Simulation summary

| Crystal | Space group | Method | Heat of formation [eV atom⁻¹] |
|---|---|---|---|
| Cd4OSe3 | P-43m | DFT-r2SCAN | -0.80 |
| Rb2BaO2 | Pbcn | DFT-r2SCAN | -1.71 |
| YWN2 | Pnma | DFT-r2SCAN | -1.25 |
| Mg2Ga2Te2Se3 | P-3m1 | rev-vdW-DF2 | -0.79 |
| Rb2Li2SiO4 | P-1 | DFT-r2SCAN | -2.39 |
| Bi3Sb | R3m | r²SCAN+rVV10 | 0.00 |
| TaBr4Cl | P-1 | DFT-r2SCAN | -1.18 |
| Sr2IrGa | Amm2 | DFT-r2SCAN | -0.45 |
| BiBO3 | P21/c | DFT-r2SCAN | -1.99 |
| Na2ZnSe2 | Ibam | r²SCAN+rVV10 | -1.10 |
| Ba2W2N5 | C2/m | r²SCAN+rVV10 | -0.97 |
| Ca10(PO4)6Se | P-3 | DFT-r2SCAN | -3.12 |